Ru$_2$TaMg (space group Fm$\bar{3}$m) by v2-sregTM -> density of states within about 0.4 eV of the Fermi level 0.724 states/eV per atom
Pd$_4$PtNb (space group Cmmm) by DFT (PBEsol) -> density of states within about 0.4 eV of the Fermi level 0.706 states/eV per atom, shear modulus (Hill average) 89.38 GPa, Young's modulus (Hill average) 236.5 GPa, Poisson's ratio (Hill average) 0.323, longitudinal speed of sound in a polycrystal 5.088 km/s, transverse speed of sound in a polycrystal 2.602 km/s
MoP$_2$ (space group Cmc2$_1$), Ag dopant on a Mo site (Ag$_\text{Mo}$), doped with 12.5% silver by TPSS -> density of states within about 0.4 eV of the Fermi level 0.289 states/eV per atom
NbS$_2$ (space group Cmcm) by DFT-LDA -> density of states within about 0.4 eV of the Fermi level 0.724 states/eV per atom
CaCu5-type Co$_5$Y, Ni dopant on a Co site (Ni$_\text{Co}$) (6-fold site), doped with 10% nickel by r2SCAN meta-GGA -> density of states within about 0.4 eV of the Fermi level 1.001 states/eV per atom, spin polarisation near the Fermi level -71.48 %, net spin moment of the cell 14.65 μB, largest spin moment on one atom 1.854 μB
AlMn (space group Pm$\bar{3}$m) by HSE06 hybrid DFT -> density of states within about 0.4 eV of the Fermi level 0.305 states/eV per atom, spin polarisation near the Fermi level -35.40 %, largest spin moment on one atom 3.467 μB; vs experiment: AlMn (τ, P4/mmm): ordered moment = 1.94 μB (for Mn)
Y2IrPd3Ga4 (space group P-4m2) by HSE06 hybrid DFT -> density of states within about 0.4 eV of the Fermi level 0.432 states/eV per atom
GaInSc$_4$N$_2$ (space group P$\bar{6}$m2) by BEEF-vdW -> density of states within about 0.4 eV of the Fermi level 0.524 states/eV per atom
Sr3Si5 (space group P31m), Ge substituting for Si (8-fold site), 1 in 15 by r2SCAN+D3(BJ)-ATM -> density of states within about 0.4 eV of the Fermi level 0.290 states/eV per atom
RuNbZrC (space group P$\bar{6}$m2), Ti dopant on a Nb site (Ti$_\text{Nb}$), 1 of 8 replaced by HSE06 hybrid DFT -> density of states within about 0.4 eV of the Fermi level 0.474 states/eV per atom
Ni$_4$Ca$_3$Si$_4$ (space group I$\bar{4}$3m), neutral Si-on-Ni antisite defect (Si$_\text{Ni}$), 33-atom host supercell by HSE06 hybrid DFT -> density of states within about 0.4 eV of the Fermi level 0.344 states/eV per atom
Ta4Pt4Si3Ge (space group Cm) by DFT (PBEsol) -> density of states within about 0.4 eV of the Fermi level 0.324 states/eV per atom, shear modulus (Hill average) 87.04 GPa, Young's modulus (Hill average) 229.9 GPa, highest zone-centre vibration of the computed cell 384.8 cm⁻¹, energy of mixing from TaPtGe and TaPtSi in the P21/m structure 5.363 meV/atom, Poisson's ratio (Hill average) 0.321
Al$_{12}$Si (space group Im$\bar{3}$) by DFT (PBEsol) (remark: doubtful) -> density of states within about 0.4 eV of the Fermi level 0.443 states/eV per atom
Pd$_2$Pt$_2$Ca$_2$P$_3$ (space group I$\bar{4}$m2), neutral Ca-on-Pt antisite defect (Ca$_\text{Pt}$), 36-atom host supercell by HISS -> density of states within about 0.4 eV of the Fermi level 0.227 states/eV per atom
Y6SbP2S3 (space group C2/m), Te substituting for P, 25% Te by r2SCAN+SOC -> density of states within about 0.4 eV of the Fermi level 0.337 states/eV per atom
Zr2IrNi3Si4 (space group P-4m2), Ta substituting for Zr, 1 in 8 by DFT (PBEsol) -> density of states within about 0.4 eV of the Fermi level 0.398 states/eV per atom